alpha-SSn in Pnma, orthorhombic, (010) slab, film thickness 4.0 Å; PBE+rVV10L (remark: doubtful: it includes the strain energy of another functional's geometry); surface energy: 0.38 J/m2
Li4PbSe2I2 in P4/mmm, neutral Pb-on-I antisite (8-fold site), 36-atom cell; PBE (remark: doubtful); largest spin moment on one atom: 0.477 μB
ordered Ga0.125Al0.875N in Cmmm, orthorhombic, Pb_Al center (site 1 of 4), 1 in every 14 substituted; PBE (remark: doubtful: it includes the strain energy of another functional's geometry); substitution energy: 8.73 eV
W-Mo compound WMo5 in P4/mmm, tetragonal; PBE+SOC; density of states within about 0.4 eV of the Fermi level: 0.609 states/eV per atom
Co2B (cobalt boride) in I4/mcm, tetragonal, (101) slab, film thickness 6.4 Å; LDA (remark: doubtful: it includes the strain energy of another functional's geometry); surface energy: 3.40 J/m2
phenacite-type Ge3N4, Al_Ge center, 8.33% Al doping; LDA (remark: doubtful); net spin moment of the cell: 0.000 μB; largest spin moment on one atom: 0.000 μB
Li2AgSb (lithium silver antimonide) in Cmcm, orthorhombic, (100) slab, film thickness 12.1 Å; PBE+D3(BJ); calculated smallest direct gap: 0.435 eV
AlN in F-43m, (110) surface, 12.4 Å film; PBE; mean distance to the nearest neighbour: 1.868 Å; distance between the film's outermost nuclei: 10.87 Å; shortest distance between two atoms: 1.794 Å